DFT results

| formula | symmetry | system | experimental value | method | remark | electron band mass [m0] |
|---|---|---|---|---|---|---|
| C₂₀H₁₄N₄ | P1̄ | 1.5 GPa | - | vdW-DF2 | doubtful | 2.08 |
| chalcopyrite CdSnP₂ | I4̄2d | - | electron mass 0.036 m_e (chalcopyrite, 300 K) | LDA | - | 0.03 |
| monoclinic ScOF | P2₁/c | (001) plane strained biaxially by +1% | - | PBEsol | - | 2.47 |
| ordered Mg₀.₁₂₅Zn₀.₈₇₅O | Cm | - | - | mBJ | - | 0.35 |
| corundum-type In₂S₃ | - | - | - | LDA | doubtful: the gap is so narrow that the bands may be inverted | 0.06 |
| YInN2 | C2/m | - | - | PBEsol | - | 0.17 |
| Hg₃STe₂ | C2 | C2 ordering, 48% unlike pairs | - | r2SCAN | - | 0.60 |
| Ta3NbO10 | Cm | at 8 GPa | - | r2SCAN | doubtful: the cell's symmetry or starting geometry may have kept it from a lower structure | 1.26 |
| BaSiO3 | R-3m | +1.5% biaxial strain in the (0001) plane | - | PBEsol | - | 0.40 |
| Ba₂PbTe₃ | P3̄m1 | (0001) plane strained biaxially by -2% | - | r2SCAN | doubtful | 0.46 |
| C₂₃H₁₂F₃NO₆S₄ | P1̄ | - | - | LDA | - | 4.68 |
| HfTi2SiC4 | P3m1 | - | - | r2SCAN-L | - | 0.69 |